Q: What does r2SCAN give for wurtzite ZnO with Cd on 8.33% of the cation sites ((0001) film at -3% biaxial strain, one quasi-random Zn44Cd4O48 cell) (remark: not checked against measurements)?
A: The basal-plane static dielectric constant at fixed strain is 8.76 and the clamped static relative permittivity along the c axis is 9.40.

Q: What does PBEsol give for indium-doped wurtzite Zn<sub>0.67</sub>Mg<sub>0.33</sub>O (4.17% of the cation sites) with 2.08% compensating cation vacancies (fully relaxed Zn<sub>29</sub>Mg<sub>16</sub>In<sub>2</sub>O<sub>48</sub> supercell, one special quasi-random structure) (remark: not checked against measurements)?
A: The basal-plane static dielectric constant at fixed strain is 8.09 and the clamped static relative permittivity along the c axis is 10.57.

Q: What does r2SCAN give for GaN:P (wurtzite, 2.08% of anion sites substituted) (Ga<sub>48</sub>PN<sub>47</sub> periodic cell, no epitaxial constraint, relaxed lattice) (remark: not checked against measurements)?
A: The basal-plane static dielectric constant at fixed strain is 9.77 and the clamped static relative permittivity along the c axis is 10.82.

Task: estimate the HSE06 result for wurtzite GaN with 4.17% Ca and 4.17% Sn on the cation sublattice (fully relaxed Ga<sub>44</sub>Ca<sub>2</sub>Sn<sub>2</sub>N<sub>48</sub> supercell, one special quasi-random structure) (remark: not checked against measurements).
Answer: basal-plane static dielectric constant at fixed strain 9.53 and clamped static relative permittivity along the c axis 10.66

Task: estimate the PBEsol result for tin-doped wurtzite ZnO (2.08% of the cation sites) with 2.08% compensating cation vacancies (fully relaxed Zn<sub>46</sub>SnO<sub>48</sub> supercell, one special quasi-random structure) (remark: not checked against measurements; the gap is narrow, which makes responses unsure).
Answer: basal-plane static dielectric constant at fixed strain 10.41 and clamped static relative permittivity along the c axis 11.21

Task: estimate the r2SCAN+rVV10 result for yttrium-doped wurtzite ZnO (4.17% of the cation sites) with 2.08% compensating cation vacancies (fully relaxed Zn<sub>45</sub>Y<sub>2</sub>O<sub>48</sub> supercell, one special quasi-random structure) (remark: not checked against measurements).
Answer: basal-plane static dielectric constant at fixed strain 9.38 and clamped static relative permittivity along the c axis 10.11

Q: What does LDA give for scandium-doped wurtzite ZnO (12.5% of the cation sites) with 6.25% compensating cation vacancies (fully relaxed Zn<sub>39</sub>Sc<sub>6</sub>O<sub>48</sub> supercell, one special quasi-random structure) (remark: not checked against measurements)?
A: The basal-plane static dielectric constant at fixed strain is 8.98 and the clamped static relative permittivity along the c axis is 11.45.